Nb2W3Si3C8 (P3m1) by DFT (r2SCAN) -> density of states within about 0.4 eV of the Fermi energy 0.425 states/eV per atom
MoPt9In2 (P4/mmm), neutral platinum vacancy defect (site 2 of 4), 24-atom cell, chemical potentials of the pure elements by optB88-vdW (remark: doubtful: it includes the strain energy of another functional's geometry) -> defect formation enthalpy ΔH_f 0.46 eV